- Sc₂Se₃ (Pnma, orthorhombic): HSE06 hybrid DFT (remark: doubtful: the result may have an error that comes from the set-up or the analysis) mean distance between the Se site and its first-shell neighbors 2.822 Å
- Se₇Si₂Y₂ (C2/m, monoclinic): r2SCAN meta-GGA mean distance between the Se site and its first-shell neighbors 2.266 Å